First-principles data

rev-vdW-DF2 predicts that an ordered monolayer of the carboxylic acid C19H38O2 (R-COOH → RCOO* + ½ H2, R = octadecyl) on clean θ-TaN(0001) slab terminated in Ta (grafting density 4.48 molecules/nm², 1 per simulation cell) (remark: this kind of calculation missed its lab check; such changes were mostly too negative; a carboxylate has bent over, and binds through its carbon too) has a change in work function after coating (Δφ) of -2.36 eV.

rev-vdW-DF2 predicts that an ordered monolayer of the thiol C18H38S (R-SH → RS* + ½ H2, R = octadecyl) on adsorbate-free W2N(001) (tetragonal, β-Mo2N prototype) (grafting density 5.46 molecules/nm², 1 per simulation cell) (remark: this kind of calculation missed its lab check; such changes were mostly too negative) has a change in work function after coating (Δφ) of -0.91 eV.